| compound | symmetry | system | method | energy relative to the unstrained cell [meV/atom] | mean in-plane stress, positive in tension [GPa] |
|---|---|---|---|---|---|
| In6Ga2Te3Se5 | Pm | +2% biaxial strain in the (001) plane, other dimensions held | MACE-MPA-0+D3(BJ) (machine-learned potential) | 5.684 | 1.423 |